First-principles data

Formula, Symmetry, Case, Method, Remark, Result
SiC, P63mc, "boron occupying the carbon site at a single Shockley fault with (3,1) stacking on the (0001) plane, 4H polytype, Zhdanov numbers counted towards the Si face, charge -1", r²SCAN (VASP), not checked against measurements; uncertain by about 0.005 eV from the potential step across the fault, energy change on moving the guest from a bulk cubic site on its lower-energy side of the polar fault to the site nearest the fault plane (negative if bound) -0.053 eV
titanium nitride TiN, Fm-3m, "W dopant at an Ti lattice site, cation-plane coherent TB on (111),", PBEsol on r²SCAN geometries, not checked against measurements; the reference site may not be converged, "ΔE_seg (site adjacent to the fault plane, nearest position, negative = segregation favored) -0.660 eV"
C replacing one Si atom at a depth of 3.1 Å in Ni-terminated δ-Ni2Si(100), -, axes b < a < c, rev-vdW-DF2, this method missed its lab check on pure metals, "E_seg (vs. equivalent site 3.5 Å deep, negative when this site is preferred) 0.09 eV"
Al3Sc intermetallic, Pm-3m, "zirconium on the aluminum sublattice at an SISF on (111), with a shift of 1/3[-1-12]", RPBE on r²SCAN geometries, not checked against measurements, "ΔE_seg (site adjacent to the fault plane, nearest position, negative = segregation favored) -0.107 eV; minimum segregation energy among sites near the fault, negative if attractive -0.193 eV"
gallium nitride GaN, P63mc, "Ga-site Ti at the (11-20) prism-plane stacking fault, with a shift of 1/2[1-101], charge +1", r2SCAN meta-GGA, not checked against measurements, "ΔE_seg (site adjacent to the fault plane, nearest position, negative = segregation favored) -0.094 eV; minimum segregation energy among sites near the fault, negative if attractive -0.098 eV"
Pt in place of one Co atom 0.9 Å below the Co/Si-terminated CoSi(100) surface, -, -, RPBE on rescaled rev-vdW-DF2 geometries, the same calculation in rev-vdW-DF2 missed its lab check on pure metals, "E_seg (vs. equivalent site 4.3 Å deep, negative when this site is preferred) -0.72 eV"
Ru, P63/mmc, substitutional Cd solute on the Ru site at the (0001) growth fault (I1), r2SCAN meta-GGA, not checked against measurements; the reference site may not be converged, "ΔE_seg (site adjacent to the fault plane, nearest position, negative = segregation favored) -0.540 eV"
Cu, Fm-3m, He interstitial at the (111) coherent twin boundary, PBEsol on r²SCAN geometries, not checked against measurements, segregation energy at the lowest-energy site in the fault (negative = bound) -0.036 eV
AlN, P63mc, "interstitial H at the I1 stacking fault on (0001), charge +1", r2SCAN meta-GGA, not checked against measurements, "minimum segregation energy over sites in the planar fault, for the side of the polar fault on which the defect has the lower energy, negative if bound to the fault 0.012 eV; dopant segregation energy at the most favorable site near the fault, taken from the side of the polar fault with the lower dopant energy, negative values meaning segregation is favored -0.029 eV"
Rh, Fm-3m, V_Rh at the maximum of the generalized stacking fault energy curve for 1/6[11-2] slip on (111), r2SCAN meta-GGA, not checked against measurements, "ΔE_seg (site adjacent to the fault plane, nearest position, negative = segregation favored) -0.133 eV"